Calculated properties

LAK on r²SCAN geometries gives a Ga atom (neighbours O at 1.80, 1.81, 1.87 and 1.94 Å; nearest metal Zn at 3.11 Å; 3.86 Å from the defect) at an O vacancy holding one H (charge 0; as H on metal; the missing O was bonded to 2 Ga and 2 Zn; nearest metals Ga at 1.7 Å, Ga at 1.9 Å, Zn at 2.2 Å, Zn at 2.4 Å and Zn at 3.5 Å) in Ga-Zn-O in the amorphous phase (Ga:Zn at. ratio 1:1) (remark: a learned potential made the glass; this form is never the stable one in HSE06) an atomic s spin population ρ$_s$ in the PAW sphere of 0.003 electrons, a p contribution to the atom's net spin in its projector augmented-wave (PAW) sphere of 0.004 electrons and a net spin of d character in the atom's projector augmented-wave sphere of 0.001 electrons.
r²SCAN ΔSCF on HSE06 geometries predicts that an In atom (bonded to 5 O at 2.04 to 2.46 Å; 2.9 Å from the defect's centre; 1.0 Å into the amorphous InGaZnO4 from the interface) at an O vacancy with added H (charge +3; 1.6 Å into the amorphous InGaZnO4 from the interface) in a stack of amorphous Al2O3 on amorphous InGaZnO4 (remark: atoms' shifts narrowly missed their lab check; one small model of the interface; includes a wider rearrangement of the stack; an unsure alignment; atoms move off their sites; the passivant doesn't stay bonded at the defect) has an In 3d binding energy shift relative to the average inside the defect-free amorphous InGaZnO$_4$ of 1.23 eV.
PBEsol ΔSCF on HSE06 geometries predicts that a C atom (bonded to 4 Si at 1.87 to 1.89 Å; 3.2 Å from the defect's centre; 3.7 Å into the 4H-SiC from the interface) at a C vacancy (charge 0; 5.6 Å into the 4H-SiC from the interface) in a stack of SiO$_2$/4H-SiC(1$\bar{1}$00) interface (remark: atoms' shifts narrowly missed their lab check; one small model of the interface) has a C 1s core-level shift (CLS) referenced to the same atom in the defect-free cell of -0.19 eV, an initial-state term of ΔE$_B$(C 1s) relative to the same atom in the defect-free model of -0.13 eV and a screening part of the defect-induced C 1s core-level shift (same atom, with vs. without the defect) of -0.06 eV.
HSE06 on r²SCAN geometries predicts that an O atom (bonded to 3 In and 1 Ga; 3.18 Å from the defect) at an O vacancy holding one H (charge +1; as H on metal; the missing O was bonded to 3 In; nearest metals In at 2.1 Å, In at 2.2 Å, In at 2.9 Å, In at 3.7 Å and In at 3.7 Å) in amorphous In-Ga-Zn-O (In:Ga:Zn = 4:1:1) (remark: such values missed their lab check; a learned potential made the glass) has a ¹⁷O quadrupole coupling C_Q (eQV_zz/h) of -3.24 MHz.
r2SCAN gives a silicon-on-hafnium antisite (SiHf) in zircon-type hafnium(IV) silicate (spin state with total moment 2 μB for defect charge +2 and 1 μB for defect charge +1) (remark: the same atoms are lower as another defect; one charge would lose its carrier to a band; such energies were too low in their lab check) a vertical emission energy for radiative capture of an electron by the defect in charge state +2 of 5.81 eV and a vertical photoionization energy for hole emission from charge state +2 of 0.18 eV.
DD-r²SCAN gives a germanium–zinc defect pair (GeSi–ZnSi) in elemental silicon (spin state with total moment 1 μB for defect charge -1 and 0 μB for defect charge -2) (remark: such values missed their lab check) a PL band width W(0 K) for electron capture by the -1 state of 0.16 eV.
r²SCAN ΔSCF on r²SCAN+rVV10 geometries predicts that an O atom (bonded to C and Al, and to Ta of the surface) of intact adsorbed AlMe2(OiPr) on clean, distorted cubic TaN(100) surface (coverage = 0.65/nm2) (remark: not checked against measurements; the thin slab distorts; the surface is metastable, as it has a lower form; the slab is probably too thin, so it may be 0.4 eV off) has a core-level O 1s binding-energy shift (relative to O bonded to C and Al in gaseous AlMe2(OiPr), after adding the adsorbate-free surface's work function) of -0.76 eV, an initial-state part of the O 1s shift (relative to O bonded to C and Al in gaseous AlMe2(OiPr), after adding the adsorbate-free surface's work function) of 1.37 eV and a final-state (screening) part of the O 1s shift (relative to O bonded to C and Al in gaseous AlMe2(OiPr), after adding the adsorbate-free surface's work function) of -2.13 eV.
r2SCAN predicts that Ge-doped GaSb (F-43m, 6.25% of Ga sites substituted, 1.1×10²¹ cm⁻³) (neutral dopants in a periodic supercell, lattice constants fixed at the undoped r2SCAN+rVV10 values, without SOC) (remark: the same calculation in HSE06 missed its lab check; the Fermi level is uncertain; the sampled k-points may miss some valleys) has a Fermi level relative to the valence band maximum of 0.965 eV and an absorption-edge blueshift of 0.514 eV.
r²SCAN+rVV10 predicts that a free-standing (110) film of 8 cation layers cut from polar orthorhombic (Pca21) ZrO2 (polar axis c, with 3 × (O replaced by 2 F) on each face per 37 Å² cell) (remark: not checked against measurements; it may have no barrier to the lower form; only metastable; the k-mesh can miss a band edge) has a two-surface average ionization energy (IE) of 9.73 eV and an electron affinity E$_{vac}$ − E$_C$ (avg. of both sides) of 5.27 eV.
TASK on r²SCAN+rVV10 geometries gives a shorted parallel-plate capacitor made of (0001)-oriented WZ Al$_{0.67}$Sc$_{0.33}$N and (111)-oriented, titanium-terminated TiN electrodes (8-cation-plane film with zigzag chains of the minority cation, rock-salt TiN strained to the film lattice, abrupt single-domain model, top interface with W substituted for the electrode's first-plane metal, P directed away from it) (remark: the same calculation in HSE06 missed its lab check; the electrode is strained by up to 5.6%; an electrode reconstructed) an n-type Schottky barrier with polarisation pointing away from the interface of 1.03 eV, an electron Schottky barrier height with polarization pointing toward the interface of 2.07 eV, a hole SBH at the interface on the tail side of the polarization vector of 3.00 eV and a hole SBH at the interface on the head side of the polarization vector of 1.96 eV.
r²SCAN+rVV10 predicts that the band of the C-H stretch of CH3 bonded to C (the lower in wavenumber of 2 such; 2 modes per cell) at the reacting site after the step SiH3(NiPr2) → SiH3* + NiPr2* on uncovered (110) face of molybdenum (1.1 nm² surface cell) (remark: such values missed their lab check in r2SCAN+rVV10; the product may have lower forms) has an intensity-weighted mean harmonic frequency of 2921 1/cm, a band position with Morse anharmonic correction of 2774 1/cm and a harmonic wavenumber after deuteration (H → D) of 2117 1/cm.
transition-state theory on HSE06-D3(BJ)//r²SCAN+rVV10 with a CCSD(T) cluster correction gives the etch step (*O)SiF3 + CHF3(g) → *OCHF2 + SiF4(g) (CHF3 breaking the last Si-O back bond; once the site has reacted with 2 HF) on amorphous SiO2 with 4.1 F per nm² (at the Si that starts bonded to F at 1.56, F at 1.57, F at 1.57 and O at 1.60 Å, whose 1.60 Å bond breaks, 1.45 nm² cell) (remark: r2SCAN+rVV10 missed its lab check on barriers; a lower path may exist; one patch of a glass that a learned potential made; one site of one small amorphous model; the surface is metastable, as it has a lower form) a log₁₀[r(1 Torr, 25 °C)/s⁻¹] for reaction from the gas phase (r per free site) of -52.3, a log₁₀[r(1 Torr, 250 °C)/s⁻¹] for reaction from the gas phase (r per free site) of -29.5, a log₁₀[r(1 Torr, 600 °C)/s⁻¹] for reaction from the gas phase (r per free site) of -17.1, a log10 of the rate constant in s⁻¹ for reaction from the adsorbed state at 25 °C of -45.4, a log10 of the rate constant in s⁻¹ for reaction from the adsorbed state at 250 °C of -21.2 and a log10 of the rate constant in s⁻¹ for reaction from the adsorbed state at 600 °C of -8.3.
LAK on r²SCAN geometries gives an O atom (bonded to 2 In and 2 Ga; 3.43 Å from the defect) at an O vacancy (charge +2; the missing O was bonded to 2 In and 1 Ga; nearest metals In at 2.2 Å, In at 2.2 Å, Ga at 2.9 Å, In at 3.1 Å and Ga at 3.2 Å) in In-Ga-O in the amorphous phase (In:Ga at. ratio 2:1) (remark: such values missed their lab check; a learned potential made the glass; the sign means little, as η is near 1) a ¹⁷O quadrupole coupling C_Q (eQV_zz/h) of 1.71 MHz.
rev-vdW-DF2 gives the reaction Ni(dmap)2* → Ni(CH3N(CH3)CH2C(CH3)O)(dmap)* + H* on Al/Ni-terminated NiAl(110) precovered with 4.9 Al(CH3) per nm² (1.64 nm² cell, dmap: 1-dimethylamino-2-propoxide) (remark: this method missed its lab check on clean surfaces' barriers; the barrier may be too high, as the path starts above the reactants' lowest state; any barrier to entering the layer is left out) a transition-state energy relative to the gas-phase reactant of 0.07 eV.
binary-encounter-Bethe (BEB) theory on G0W0 levels//ωB97X-D3(BJ) predicts that gaseous AlH(OMe)2 (name: hydridodimethoxoaluminium) (remark: not checked against measurements) has an electron-impact total ionization cross section (TICS) at 100 eV of 12.4 Å², an electron-impact total ionization cross section (TICS) at 200 eV of 10.1 Å², an electron-impact total ionization cross section (TICS) at 500 eV of 5.99 Å² and an electron-impact total ionization cross section (TICS) at 1000 eV of 3.65 Å².
r²SCAN on HSE06 geometries predicts that a nitrogen–copper defect pair (N$_{O}$–Cu$_{i}$) in alpha-aluminum(III) oxide (#167) (charge +3, spin 3/2, about C1 symmetry, nucleus: N with 1 Cu at 1.93 Å and 4 Al at 1.96 to 2.27 Å, part of the defect and with the most spin) has a spin density integrated over the atom's Voronoi cell of 1.009 electrons.
HISS predicts that N_O defect near the interface between amorphous Al$_2$O$_3$ and the amorphous InGaZn$_4$O$_7$ beneath it (a-InGaZn$_4$O$_7$ side, 6.4 Å from interface 1, local coordination 1 Ga + 1 In + 2 Zn) (remark: one site in one model; includes a wider rearrangement of the stack; the same calculation in HSE06 missed its lab check) has an effective U for charge state +1 of 0.63 eV and an effective U for charge state 0 of -1.13 eV.
LAK on r²SCAN geometries predicts that an O atom (bonded to 3 Ga at 1.84 to 1.93 Å) in amorphous In-Ga-Zn-O (In:Ga:Zn = 1:4:1) (quenched, defect-free, sample ID 8) (remark: such values missed their lab check; a learned potential made the glass) has a ¹⁷O quadrupole coupling C_Q (eQV_zz/h) of 5.39 MHz.
LAK on r²SCAN geometries gives a Zn atom (bonded to 4 O; 3.95 Å from the defect) at an O vacancy holding one H (charge -1; as H on metal; the missing O was bonded to 2 Ga and 1 Zn; nearest metals Ga at 1.4 Å, Zn at 1.9 Å, Ga at 2.3 Å, Ga at 3.0 Å and Zn at 3.4 Å) in amorphous InGaZnO$_4$ (a-InGaZnO$_4$) (remark: such values missed their lab check; a learned potential made the glass; it may ionize in a larger cell; metals trap two of the electrons, and in HSE06 such forms are almost never as stable as charge +1) a C_Q(⁶⁷Zn) of 16.9 MHz.
r²SCAN+rVV10 gives the reaction SiF4(g) → SiF3* + F* (dissociative adsorption) at the two atoms of one dimer (bare Ge and bare Ge) on Ge(001)-(2×1) with all other surface sites capped by H (2.56 nm² supercell) (remark: this method missed its lab check on barriers) an E$_a$ from the adsorbed state of 0.64 eV, an E$_{TS}$ relative to separated reactants of 0.34 eV, an energy barrier of the reverse step of 0.99 eV and a ΔE‡_overall, largest rise from any state to a subsequent one of 0.64 eV.
DD-PBE0 on HSE06 geometries gives an indium-for-hafnium substitution (InHf) in polar orthorhombic hafnium(IV) oxide (#29) (charge 0, spin 1/2, about C1 symmetry, nucleus: Hf with 7 O at 2.05 to 2.20 Å, 2.14 Å from the atom with the most spin) (remark: a lower, rearranged state exists; the electron may be partly the host's own; the isotropic part lacks core polarization) an A$_{iso}$(¹⁷⁷Hf) of -9.96 MHz and a dipolar ¹⁷⁷Hf hyperfine coupling constant T (A∥ = a$_{iso}$ + 2T) of -0.29 MHz.
r2SCAN predicts that an In atom (bonded to 6 O; 3.51 Å from the defect) at an O vacancy (charge +2; the missing O was bonded to 3 In; nearest metals In at 2.7 Å, In at 2.7 Å, Ga at 2.8 Å, In at 2.9 Å and In at 3.2 Å) in In-Ga-O in the amorphous phase (In:Ga at. ratio 1:1) (remark: such values missed their lab check, which had only other elements; a learned potential made the glass) has a ¹¹⁵In nuclear quadrupole coupling constant (C_Q) of 254 MHz and a η$_Q$ of 0.27.
LAK on r²SCAN geometries gives an O atom (bonded to 1 Ga and 2 Zn; 2.93 Å from the defect) at an O vacancy (charge 0; the missing O was bonded to 3 Ga; nearest metals Ga at 1.4 Å, Ga at 1.6 Å, Ga at 2.0 Å, Zn at 3.4 Å and Ga at 3.5 Å) in Ga-Zn-O in the amorphous phase (Ga:Zn at. ratio 2:1) (remark: such values missed their lab check; a learned potential made the glass) a ¹⁷O quadrupole coupling C_Q (eQV_zz/h) of 4.44 MHz.
HSE06-D3(BJ)//r²SCAN+rVV10 predicts that the reaction Sr* + 2 F* + Ga(NMe2)3(g) → Sr vacancy + SrF(NMe2)(g) + GaF(NMe2)2(g) at a top Sr atom (originally bonded to 7 F) on (111)-oriented SrF$_2$ surface (1.29 nm² supercell) (remark: r2SCAN+rVV10 missed its lab check on which materials etch) has a ΔE$_{overall}$ per atom removed of 7.60 eV.
HSE06 predicts that a manganese–fluorine defect pair (Mn$_{Ga}$–F$_{i}$) in gallium mononitride (charge 0, spin 3/2, about Cs symmetry, nucleus: Ga with 4 N at 1.94 to 1.98 Å, 3.22 Å from the atom with the most spin, mean of 2 alike) (remark: the isotropic part lacks core polarization) has a smallest-magnitude principal value of the ⁶⁹Ga hyperfine tensor of 18.0 MHz, an intermediate-magnitude principal value of the ⁶⁹Ga hyperfine tensor of 18.1 MHz and a principal value of A(⁶⁹Ga) with the greatest magnitude of 21.5 MHz.
HSE06 predicts that a Ga atom (bonded to 2 N at 1.87 to 1.91 Å, 1 O at 1.93 Å and 1 F at 2.08 Å; bonded to the added F; 0.7 Å into the GaN from the interface at the Ga face (0001) of GaN) at an N vacancy with added F (charge +2; 1.4 Å into the GaN from the interface at the Ga face (0001) of GaN) in a stack of SiO$_2$/GaN structure with polar interfaces (remark: one small model of the interface) has a q$_{IAO}$(Ga) in the ground state of 1.09 e.
ωB97X-D3(BJ) predicts that the insertion reaction Ti(CH$_3$)Cl$_3$ + SiCl$_2$ → Ti(SiCl$_2$CH$_3$)Cl$_3$ in the gas phase has a Hirshfeld charge of the titanium atom in the product of 0.34 e and a Hirshfeld charge of the silicon atom in the product of 0.24 e.
PBEsol gives monoclinic (P21/c) Hf0.5Zr0.5O2 with Ga on 9.38% of the cation sites and P on 9.38% of the cation sites (stress-free, one quasi-random Hf13Zr13Ga3P3O64 cell) (remark: not checked against measurements) a direction-averaged optical permittivity of 4.82.
harmonic transition-state theory on rev-vdW-DF2 gives the reaction Ir(cod)(Cp)* → Ir(cyclo[CCH2CH2CHCHCH2CH2CH])(Cp)* + H* on Ir(111) precovered with 7.4 O per nm² (1.61 nm² cell, cod: 1,5-cyclooctadiene) (remark: this method missed its lab check on clean surfaces' barriers; the barrier may be too high, as the path starts above the reactants' lowest state; any barrier to entering the layer is left out; may be too fast, as any rise to the separated fragments isn't counted) a log10(reaction probability per collision from the gas) at 300 °C, site blocking by the layer ignored of -3.0.
HSE06-D3(BJ)//r²SCAN+rVV10 predicts that the etch step *YCl + HCl(g) → *YCl-Cl + H (on 1 O) (HCl splitting its H-Cl bond; once the site has reacted with 1 HCl) on pristine bixbyite Y$_2$O$_3$(111) (cell area 1.94 nm²) has a theoretical energy gap E$_g$ of the thin slab with its surface states prior to the reaction of 4.38 eV, a position of the slab's highest filled level prior to reaction, with the vacuum level set to zero of -6.44 eV, a vacuum-aligned LUMO level of the starting slab of -2.06 eV and a theoretical thin-slab band gap including surface states with the products adsorbed of 4.40 eV.
rev-vdW-DF2 gives atomic H adsorbed on Si-terminated MnP-type RhSi(011) (axes b < a < c) precovered with 4.4 PF3 per nm² (supercell area of 1.58 nm²) a closest H(ads)–Si(surf) contact of 1.50 Å.
ωB97X-V gives the reactant complex of the gas-phase protolysis Ni(tmeda)Cl2 + HN(CH3)2 → Ni(N(CH3)2)(tmeda)Cl + HCl (triplet; tmeda: tetramethylethylenediamine) a scissile Ni–Cl bond distance of 2.32 Å, a Ni–Cl Mayer BO (bond cleaved in the reaction) of 0.67, a scissile H–N bond distance of 1.02 Å, a H–N Mayer BO (bond cleaved in the reaction) of 0.94, a Ni-N bond distance (bond that forms during the reaction) of 2.16 Å and a Ni-N Mayer bond order (bond formed by the reaction) of 0.40.